Calculated properties

compound & space group & case & method & remark & result & expt. \\
\hline
monoclinic VTi$_{3}$O$_{8}$ & C2/m, monoclinic & - & PBEsol & - & lattice constant a 9.156 Å; b-axis length 5.826 Å; lattice parameter c 4.577 Å; calculated density 4.387 g/cm3; ⟨d$_{NN}$⟩ 1.921 Å; angle between the a and c axes of the conventional cell 90.28 ° & - \\
NaYF4 & R-3m & (11-20) surface, 3.9 Å film & PBE0@PBE & - & calculated bandgap energy 9.4 eV & - \\
monoclinic ordered Pt$_{2}$Ge$_{0.5}$Si$_{0.5}$ & C2/m, monoclinic & neutral point defect Pt$_{\mathrm{Ge}}$, 24-atom cell & PBEsol & - & average outward displacement of the defect's nearest neighbors 0.073 Å; largest atomic shift in the host crystal 0.098 Å & - \\
tetragonal Al$_{4}$ZnCu & I422, tetragonal & point defect Ag$_{\mathrm{Cu}}$, 1 in 4 & PBEsol & - & density of states N(E) averaged over approximately E$_{F}$ ± 0.4 eV 0.273 states/eV per atom & - \\
trigonal Zn$_{3}$Pd$_{2}$Ni$_{2}$La$_{2}$Ge$_{3}$ & P-3m1, trigonal & - & PBE & doubtful: it includes the strain energy of another functional's geometry & E$_{mix}$ (ref. La$_{2}$Pd$_{4}$Zn$_{3}$Ge$_{3}$ and La$_{2}$Ni$_{4}$Zn$_{3}$Ge$_{3}$, both P6/mmm) 20.13 meV per atom & - \\
monoclinic Be$_{2}$Si$_{2}$AsP$_{3}$ & Pm, monoclinic & - & SevenNet-l3i5 (machine-learned potential) & - & cell volume per atom 17 Å^3/atom & - \\
tetragonal GaZr$_{2}$ & I4/mcm, tetragonal & - & PBE & - & lattice constant a 6.719 Å; lattice parameter c 5.448 Å & a = 6.712, c = 5.443 Å (CuAl2 type) \\
PdSb2 & Pa-3 & (001) surface, 6.6 Å film & PBEsol & doubtful & density of states N(E) averaged over approximately E$_{F}$ ± 0.2 eV 0.299 states/eV per atom & - \\
triclinic Al$_{6}$GaYIn$_{4}$N$_{12}$ & P1, triclinic & neutral point defect V$_{\mathrm{N}}$ (site 2 of 12), 24-atom cell & PBE & - & calculated widest band gap in the vicinity of the Fermi level 1.699 eV; calculated HOMO-LUMO gap 0.000 eV & - \\
Ga3SbTe6 & - & sheet & PBE0@PBE & - & calculated bandgap energy 1.3 eV & - \\
tetragonal perovskite strontium hafnate & - & (1 0 0) slab, 5.7 Å film & PBE & - & ionisation energy 5.3 eV & - \\
tetragonal In$_{2}$Ni & I4/mcm, tetragonal & (1 0 1) slab, 10.5 Å film & RPBE & - & calculated bandgap energy 0.0 eV & - \\
Co$_{3}$Ti & - & thin film exposing the (111) face, about 8 Å thick, with Al for the outermost Co & r2SCAN & - & electron work function 4.1 eV & - \\
monoclinic Pt$_{3}$S$_{2}$Se$_{4}$ & C2/m, monoclinic & freestanding sheet, 1 layer & PET-OMAD-S (machine-learned potential) & doubtful: it includes the strain energy of another functional's geometry & formation energy -0.4 eV per atom & - \\
Ga3AlAs4 & Pm & - & LDA & - & calculated widest band gap in the vicinity of the Fermi level 0.282 eV; calculated HOMO-LUMO gap 0.282 eV & Ga0.75Al0.25As (alloy, F-43m): band gap = 1.81 eV (film, 300 K, direct, reflectivity) \\
δ′-NbN & P63/mmc & (10-10) surface, 5.1 Å film & PBEsol & - & ⟨d$_{NN}$⟩ 2.117 Å; z$_{max}$ − z$_{min}$ of the slab's atomic positions 3.785 Å; shortest interatomic distance 2.102 Å & - \\
trigonal NbTaCN & P3m1, trigonal & point defect Zr$_{\mathrm{Nb}}$, 11.1% Zr & r2SCAN & - & lattice constant a 3.038 Å; lattice parameter c 5.491 Å; average distance from the impurity site to the 6 nearest atoms 2.276 Å; relative change in volume per atom 0.759 % & - \\
cubic cadmium sulfide & F-43m, cubic & (1 1 0) slab, 12.4 Å film & PET-MAD-S 1.6 (machine-learned potential) & - & surface formation energy 0.5 J m⁻² & - \\
Cs2TiBrICl4 & I4mm & (100) surface, 14.8 Å film & r2SCAN & doubtful: it includes the strain energy of another functional's geometry & surface formation energy 0.1 J m⁻² & - \\
ilmenite-type LiTaO3 & R-3 & neutral Li interstitial, 40-atom cell, from the pure elements & PBE & - & formation energy 0.1 eV & - \\
CrGeTe2 & Pnnm & (001) surface, 8.2 Å film & vdW-DF-cx & - & electron work function 4.5 eV & - \\
trigonal GaAs (gallium arsenide) & P3m1, trigonal & - & PBE & - & lattice constant a 4.066 Å; lattice parameter c 6.693 Å & - \\
rhombohedral TiSiC$_{2}$ & R3m, rhombohedral & neutral point defect C$_{\mathrm{i}}$, 28-atom cell, from the pure elements & LAK & doubtful: it includes the strain energy of another functional's geometry & formation energy 3.1 eV & - \\
hexagonal Bi$_{2}$ZnCdK$_{2}$ & P-6m2, hexagonal & (11-20) slab, 9.6 Å film & PBE & - & calculated direct band gap 0.634 eV & - \\